crystal	space group	theory	result
Au1 Ba1 Ge2	Cmcm	DFT (r2SCAN)	mean Bader basin volume (Ba) 27.6 Å³; mean Bader basin volume (Au) 28.5 Å³; mean Bader basin volume (Ge) 24.6 Å³
FeP3	P-1	DFT (r2SCAN)	mean Bader basin volume (Fe) 10.0 Å³; mean Bader basin volume (P) 15.0 Å³
Na1 S2 Yb1	R-3m	DFT (r2SCAN)	mean Bader basin volume (Na) 9.2 Å³; mean Bader basin volume (Yb) 14.3 Å³; mean Bader basin volume (S) 32.2 Å³
La8Ni2Ru	C2/m	DFT (r2SCAN)	mean Bader basin volume (La) 34.8 Å³; mean Bader basin volume (Ni) 24.6 Å³; mean Bader basin volume (Ru) 29.8 Å³
In2 Pd5 Sb1	I4/mmm	DFT (r2SCAN)	mean Bader basin volume (Pd) 17.1 Å³; mean Bader basin volume (In) 15.8 Å³; mean Bader basin volume (Sb) 18.9 Å³
hR24-WB3	R-3m	DFT (r2SCAN)	mean Bader basin volume (W) 11.8 Å³; mean Bader basin volume (B) 8.2 Å³
MnNi4Ga3	R-3m	DFT (r2SCAN)	mean Bader basin volume (Mn) 10.6 Å³; mean Bader basin volume (Ni) 12.3 Å³; mean Bader basin volume (Ga) 12.0 Å³
In2CrF6	P-1	r2SCAN+U	mean Bader basin volume (In) 16.1 Å³; mean Bader basin volume (Cr) 10.9 Å³; mean Bader basin volume (F) 13.8 Å³
Cu1 Ga3 Zr2	Cm	DFT (r2SCAN)	mean Bader basin volume (Zr) 15.5 Å³; mean Bader basin volume (Cu) 15.6 Å³; mean Bader basin volume (Ga) 18.1 Å³
Ge1 Te4 Y2	C2/m	r2SCAN+rVV10	mean Bader basin volume (Y) 16.4 Å³; mean Bader basin volume (Ge) 20.2 Å³; mean Bader basin volume (Te) 43.8 Å³
TiIrPdAl	I-4m2	DFT (r2SCAN)	mean Bader basin volume (Ti) 9.1 Å³; mean Bader basin volume (Ir) 24.2 Å³; mean Bader basin volume (Pd) 18.3 Å³; mean Bader basin volume (Al) 6.3 Å³
La3Co4Ge4	C2/m	DFT (r2SCAN)	mean Bader basin volume (La) 22.0 Å³; mean Bader basin volume (Co) 16.3 Å³; mean Bader basin volume (Ge) 21.9 Å³
ordered PtSb0.5As0.5	P3m1	DFT (r2SCAN)	mean Bader basin volume (Pt) 21.1 Å³; mean Bader basin volume (Sb) 23.7 Å³; mean Bader basin volume (As) 19.9 Å³
Cs1 Ir1 O4	I4_1/a	DFT (r2SCAN)	mean Bader basin volume (Cs) 36.1 Å³; mean Bader basin volume (Ir) 14.5 Å³; mean Bader basin volume (O) 19.1 Å³
Cl1 I2 Ru1	Amm2	r2SCAN+rVV10	mean Bader basin volume (Ru) 14.7 Å³; mean Bader basin volume (I) 38.5 Å³; mean Bader basin volume (Cl) 28.4 Å³
Ga1 Ge5 Mn6 Y1	P-6m2	DFT (r2SCAN)	mean Bader basin volume (Y) 14.5 Å³; mean Bader basin volume (Mn) 12.4 Å³; mean Bader basin volume (Ga) 15.6 Å³; mean Bader basin volume (Ge) 18.9 Å³